Calculated properties

[r2SCAN+rVV10] In2GeF4 (space group I4/mmm): direction-averaged hole mass m_h (harmonic mean) = 1.802 m₀, median optical excitation energy = 3.019 eV
[HSE06] Mg3CdO4 (space group Cmmm) (remark: doubtful): direction-averaged hole mass m_h (harmonic mean) = 0.967 m₀
[LDA] PbCd4Se5 (space group Imm2): direction-averaged hole mass m_h (harmonic mean) = 2.152 m₀
[PBEsol] Nb2SrO6 (space group P-31m), (0001) biaxial strain, ε_∥ = -2.4%, ε_⊥ = 0 (remark: doubtful): direction-averaged hole mass m_h (harmonic mean) = 1.258 m₀